Computed values

At the r2SCAN meta-GGA level, α-GeTe in R3m (remark: without LO-TO splitting) shows a highest phonon wavenumber at q = 0 (without LO–TO splitting) of 158 1/cm. Experimentally, it has a highest zone-centre phonon of 123 cm⁻¹ (rhombohedral, A1 mode, Raman).
According to GGA-PBEsol, Ta2VSi6 in C222 has a D(E) averaged from about 0.2 eV below to about 0.2 eV above E$_{F}$ of 0.395 states/eV per atom.
At the DFT-LDA level, Mo2S3Se in P3m1 (+1% uniaxial strain along [11-20], other dimensions held) shows an energy relative to the unstrained structure of 1.263 meV/atom and a longitudinal stress in uniaxial tension (+) or compression (−) of 2.273 GPa.
At the PET-OMat-S (machine-learned potential) level, orthorhombic AlGa$_{2}$N$_{3}$ in Imm2 ((001)-plane biaxial strain: +1%) (remark: without LO-TO splitting) shows a highest phonon wavenumber at q = 0 (without LO–TO splitting) of 675 1/cm.
According to RPBE, hexagonal ordered Ni$_{2}$Ge$_{0.5}$Si$_{0.5}$ in P$\bar{6}$m2 (remark: doubtful: it includes the strain energy of another functional's geometry) has a formation enthalpy of -0.35 eV atom⁻¹.
According to GGA-PBEsol, trigonal Hg$_{3}$SeTe$_{2}$ in P3m1 (uniaxially strained by -1.2% along [0001]) has an atomic volume of 32.5 A^3/atom.
According to revTPSS, a 2D form of Pt$_{3}$SSe$_{5}$ has a theoretical band gap of 1.52 eV.
At the PBE+U level, Eu2Y6Ir5C12 in C2/m shows a largest atomic spin magnetic moment of 6.710 Bohr magnetons.